First-principles data

Crystal; Functional; Remark; Harmonic specific heat at 500 K [J/(g K)]; Harmonic specific heat at 600 K [J/(g K)]
a-Si₀.₃₉Hf₀.₃₆Al₀.₂₅O₁.₈₇₅; r2SCAN+rVV10; a learned potential made the glass; 0.533; 0.560